First-principles data

BaCaAsI (R3m) was studied in r2SCAN+rVV10 shifted to the HSE06 gap, where its refractive index at 589 nm (across c) equals 2.83 and its refractive index at 589 nm (along c) equals 2.73.
hexagonal yttrium copper tin sulfide (Y3CuSnS7) (P6_3, No. 173) was studied in r2SCAN+SOC, where its r2SCAN gap with the coupling equals 1.82 eV.
Within r2SCAN+U, triclinic manganese iron aluminum oxide (Mn2FeAlO6) (P1, No. 1) is found to have an elastic constant (C44) of 66.0 GPa, an elastic constant (C55) of 93.3 GPa, an elastic constant (C66) of 67.2 GPa, an elastic constant (C14) of 32.8 GPa, an elastic constant (C15) of 8.9 GPa and an elastic constant (C16) of 0.0 GPa.
Within r2SCAN+rVV10, trigonal potassium thallium barium chloride (KTlBaCl6) (P-31c, No. 163) is found to have a calculated least direct gap with spin-orbit coupling of 2.93 eV.
Within r2SCAN meta-GGA, Pd3CuBe2 (P4/mmm) is found to have a reflectance (450 nm) of 55 %, a reflectance (550 nm) of 56 %, a reflectance (633 nm) of 63 % and a reflectance (650 nm) of 64 %.
TbPd2Sn (Fm-3m) was studied in r2SCAN meta-GGA, where its absorption of a small sphere in water (400 to 700 nm) equals 23 μm²/μm³ and its absorption of a small sphere in water (700 to 1350 nm) equals 6.0 μm²/μm³.
Within r2SCAN meta-GGA, monoclinic VMo3Rh6 intermetallic (P2_1/m, No. 11) is found to have a resistivity times mean free path along worst axis of 24.6 ×10⁻¹⁶ Ω m² and a spin polarisation of current of 16 %.
Within r2SCAN meta-GGA, trigonal MgLa3P2N6 (P-3m1, No. 164) is found to have an electrons per atom (filled shells, La 5d) of 1.4, a band centre from the Fermi level (filled shells, La 5d) of -3.07 eV, an electrons per atom (filled shells, La 4f) of 0.2, a band centre from the Fermi level (filled shells, La 4f) of -2.08 eV, an electrons per atom (filled shells, P 3p) of 1.8 and a band centre from the Fermi level (filled shells, P 3p) of -4.60 eV.
Within r2SCAN+SOC, monoclinic rubidium cerium bromide (Rb2CeBr8) (C2/m, No. 12) is found to have a valence spin splitting of 0.00 meV, a valence spin splitting coefficient α of 0.00 eV Å, a conduction spin splitting of 0.00 meV and a conduction spin splitting coefficient α of 0.00 eV Å.
Within r2SCAN meta-GGA, hexagonal lutetium platinum arsenide (LuPtAs) (P6_3/mmc, No. 194) is found to have a mean Bader charge (Lu) of 1.82 e, a mean Bader charge (Pt) of -1.19 e and a mean Bader charge (As) of -0.63 e.
Within r2SCAN meta-GGA, tetragonal magnesium selenate (MgSeO4) (I-4, No. 82) is found to have an energy above hull of 74 meV/atom, a cohesive energy of 4.09 eV/atom and a density of 2.50 g/cm³.
monoclinic Ca6AsP2Br3 (C2/m, No. 12) was studied in r2SCAN+rVV10, where its energy above hull equals 4 meV/atom, its cohesive energy equals 4.13 eV/atom and its density equals 3.16 g/cm³.